Simulation summary

Cd2As3At (space group C2/c) was studied in r2SCAN+rVV10, where its Cd 4d orbital occupancy per atom equals 10, its cadmium 4d band centre (filled states only, valence band top at zero) equals -8.54 eV, its As 4s orbital occupancy per atom equals 1.7, its arsenic 4s band centre (filled states only, valence band top at zero) equals -10.66 eV, its As 4p orbital occupancy per atom equals 3.7 and its arsenic 4p band centre (filled states only, valence band top at zero) equals -2.87 eV.

Within r2SCAN+U, V3Cu2Ca3O12 (space group I4_1/acd) is found to have a Cu 3d orbital occupancy per atom of 9.4, a Cu 3d-band center vs. EF (occupied states) of -3.20 eV, a V 3d orbital occupancy per atom of 2.9, a V 3d-band center vs. EF (occupied states) of -5.29 eV, an O 2p orbital occupancy per atom of 5.0 and an O 2p-band center vs. EF (occupied states) of -4.46 eV.

RhLa2Ca (space group R-3m) was studied in r2SCAN, where its La 5d orbital occupancy per atom equals 2.1, its La 5d-band center vs. EF (occupied states) equals -1.78 eV, its La 4f orbital occupancy per atom equals 0.2, its La 4f-band center vs. EF (occupied states) equals -2.22 eV, its Rh 4d orbital occupancy per atom equals 8.3 and its Rh 4d-band center vs. EF (occupied states) equals -2.85 eV.

InScBa (space group P4/nmm) was studied in r2SCAN, where its Ba 5p orbital occupancy per atom equals 6.0, its Ba 5p-band center vs. EF (occupied states) equals -14.06 eV, its Sc 3d orbital occupancy per atom equals 1.6, its Sc 3d-band center vs. EF (occupied states) equals -0.88 eV, its In 5s orbital occupancy per atom equals 1.4 and its In 5s-band center vs. EF (occupied states) equals -5.13 eV.